Simulation summary

formula, case, method, remark, harmonic wavenumber (intensity-weighted mean) [cm-1]
"clean, 2×1-reconstructed (001) face of silicon", "band of the bend of SiH bonded to three Si (2 modes per cell) at the reacting site after the step AsH3(g) → AsH2* + H* (at the two atoms of one dimer (bare Si and bare Si)), supercell cross-section 2.4 nm²", DFT-PBEsol, the product may have lower forms, 587